Simulation summary

crystal  symmetry  case  method  V/N [Å³/atom]
CaMnO3  I4/mcm  -  DFT-PBEsol  10.1
Cu3Al5  Pmm2  -  PET-OMat-S (machine-learned potential)  14.3
Ga2NAs  P3m1  -1% axial strain in the [11-20] direction  MACE-MPA-0 (machine-learned potential)  17.2
ordered KCdCl1.5I1.5  P-4m2  -  PET-OMat-S (machine-learned potential)  39.1
ordered Hf0.75Zr0.25O2  Amm2  (001)-plane biaxial strain: +1.5%  DFT-PBE  11.6
C15 YAl2  -  -  PBE+U  20.3
ordered Ta0.25Nb0.75C  P-6m2  -  PET-OMAD-S (machine-learned potential)  12.9
Ta2NbCo9  P4/mmm  -  DFT (LDA)  11.3